DFT results

Task: estimate the RPBE//rev-vdW-DF2 result for the elementary step MoO2(acac)2(ads) → MoO(acac)2(ads) + O(ads) on Si-precovered Mo(110) (11.4 Si per nm²) (1.75 nm² cell, acac: acetylacetonate) (remark: the surface itself rearranges; only an estimate, as no saddle converged; it binds differently on the clean surface).
Answer: energy of the transition state less that on the clean surface, both relative to the gas 2.82 eV

Task: estimate the RPBE//rev-vdW-DF2 result for the reaction H2O* → OH* + H* on Ir(111) precovered with 7.8 CO per nm² (1.03 nm² cell) (remark: the layer rearranges into a higher form than its reference, and a lower one may exist; it binds differently on the clean surface).
Answer: energy of the transition state less that on the clean surface, both relative to the gas 0.60 eV

Q: What does r2SCAN+rVV10//rev-vdW-DF2 give for the reaction CoCp2* → Co(cyclo[CCHCHCHCH])(Cp)* + H* on Co/Si-terminated CoSi(100) precovered with 2.6 N(CH3)2 per nm² (1.56 nm² cell) (remark: the same calculation in rev-vdW-DF2 missed its lab check on clean surfaces' barriers; the slab's lower magnetic state isn't used)?
A: The energy of the transition state less that on the clean surface, both relative to the gas is 0.53 eV.

Q: What does RPBE//rev-vdW-DF2 give for the decomposition of CH3CH2OH* into CH3CHOH* and H* over Ru(0001) with MeCp preadsorbed at 1.9 × 10¹⁴ cm⁻² (supercell area of 1.59 nm²) (remark: the clean surface's cell may differ in width)?
A: The energy of the transition state less that on the clean surface, both relative to the gas is 0.38 eV.

Task: estimate the optB88-vdW//rev-vdW-DF2 result for the reaction H2* → 2 H* on Al/Rh-terminated RhAl(110) precovered with 8.9 CH3 per nm² (1.01 nm² cell) (remark: the same calculation in rev-vdW-DF2 missed its lab check on clean surfaces' barriers; getting through the layer probably has a higher barrier; it binds differently on the clean surface).
Answer: energy of the transition state less that on the clean surface, both relative to the gas 0.60 eV

Task: estimate the rev-vdW-DF2 result for the reaction TiCpCl3* → TiCl3* + (Cp)* on Si-terminated C54-TiSi2(111) precovered with 3.3 (Cp) per nm² (supercell area of 1.82 nm²) (remark: this method missed its lab check on clean surfaces' barriers; only an estimate, as no saddle converged; the clean surface's cell may differ in width).
Answer: energy of the transition state less that on the clean surface, both relative to the gas 1.64 eV

Q: What does optB88-vdW//rev-vdW-DF2 give for the splitting of surface-bound NbCl5 into adsorbed NbCl4 and one chlorine adatom on the silicon-terminated (10-12) face of NbSi2 precovered with 5.2 iodine atoms per square nanometer (supercell area of 1.53 nm²) (remark: the same calculation in rev-vdW-DF2 missed its lab check on clean surfaces' barriers; only an estimate, as no saddle converged; it binds differently on the clean surface)?
A: The energy of the transition state less that on the clean surface, both relative to the gas is 1.47 eV.

Q: What does rev-vdW-DF2 give for the reaction Rh(CH2CHCH2)3* → Rh(CH2CHCH2)2(CH2CHCH)* + H* on Rh(211) precovered with 7.9 NH per nm² (1.78 nm² cell) (remark: this method missed its lab check on clean surfaces' barriers; the layer rearranges into a higher form than its reference, and a lower one may exist; the barrier may be too low, as DFT didn't follow the whole path; it binds differently on the clean surface)?
A: The energy of the transition state less that on the clean surface, both relative to the gas is 3.23 eV.

Task: estimate the RPBE//rev-vdW-DF2 result for the reaction Ni(CH2CHCH2)2* → Ni(CH2CHCH2)* + CH2CHCH2* on Ni-terminated δ-Ni2Si(100) (axes b < a < c) precovered with 4.8 I per nm² (1.05 nm² cell) (remark: the layer rearranges into a higher form than its reference, and a lower one may exist; it binds differently on the clean surface).
Answer: energy of the transition state less that on the clean surface, both relative to the gas 3.05 eV

Task: estimate the optB88-vdW//rev-vdW-DF2 result for MoCl3* dissociation to MoCl2* + Cl* over Si-precovered, Si-terminated Mo3Si(110) (17.7 adatoms/nm²) (supercell area of 1.35 nm²) (remark: the same calculation in rev-vdW-DF2 missed its lab check on clean surfaces' barriers; the surface itself rearranges; the search may have missed a lower arrangement of the layer; the clean surface's value is doubtful).
Answer: energy of the transition state less that on the clean surface, both relative to the gas 0.35 eV

Task: estimate the rev-vdW-DF2 result for the reaction Al(C2H5)3* → Al(C2H5)2* + C2H5* on Al-terminated γ-TiAl(110) precovered with 8.8 Cl per nm² (supercell area of 1.37 nm²) (remark: this method missed its lab check on clean surfaces' barriers; the surface itself rearranges; counts from the reactant's rearranged layer; the top may be too high, as its layer is in a higher form than the reactant's; the search may have missed a lower arrangement of the layer; may include a further rebuilding of the surface; the layer is metastable; it binds differently on the clean surface).
Answer: energy of the transition state less that on the clean surface, both relative to the gas 0.88 eV

Q: What does optB88-vdW//rev-vdW-DF2 give for the reaction SiCl4* → SiCl3* + Cl* on Ni/Si-terminated NiSi(111) precovered with 1.3 iPr-amd per nm² (1.54 nm² cell, iPr-amd: N,N'-diisopropylacetamidinate) (remark: the same calculation in rev-vdW-DF2 missed its lab check on clean surfaces' barriers; DFT didn't follow the whole path; the clean surface's cell may differ in width)?
A: The energy of the transition state less that on the clean surface, both relative to the gas is -0.19 eV.

Q: What does RPBE//rev-vdW-DF2 give for the reaction SiH3CH3* → SiH2CH3* + H* on Si-terminated CoSi2(111) precovered with 1.3 iPr-amd per nm² (1.49 nm² cell, iPr-amd: N,N'-diisopropylacetamidinate) (remark: the clean surface's cell may differ in width; it binds differently on the clean surface)?
A: The energy of the transition state less that on the clean surface, both relative to the gas is 1.15 eV.

Task: estimate the RPBE//rev-vdW-DF2 result for TaI2* dissociation to TaI* + I* over Al-precovered, Al-terminated Al3Ta(110) (17.2 adatoms/nm²) (supercell area of 1.4 nm²) (remark: the top lies below the separated reactants or products).
Answer: energy of the transition state less that on the clean surface, both relative to the gas 0.00 eV

Q: What does RPBE//rev-vdW-DF2 give for the reaction Ni(iPr-amd)2* → Ni(CH3CH(CH2)NC(CH3)NCH(CH3)CH3)(iPr-amd)* + H* on Al/Ni-terminated NiAl(110) precovered with 1.8 CH3CH(CH2)CH3 per nm² (1.64 nm² cell, iPr-amd: N,N'-diisopropylacetamidinate) (remark: the clean surface was searched harder than the layer; it binds differently on the clean surface)?
A: The energy of the transition state less that on the clean surface, both relative to the gas is 1.41 eV.

Task: estimate the RPBE//rev-vdW-DF2 result for the elementary step MoOCl4* → MoOCl3* + Cl* on tetragonal MoSi2(112) (Si termination) with CH3 pre-adsorbed at 6.5 per nm² (supercell area of 1.24 nm²) (remark: the layer has a lower arrangement that the search missed; the barrier may be too high, as the path starts above the reactants' lowest state; the surface itself rearranges; the layer rearranges into a higher form than its reference, and a lower one may exist; may include a further rebuilding of the surface).
Answer: energy of the transition state less that on the clean surface, both relative to the gas 3.81 eV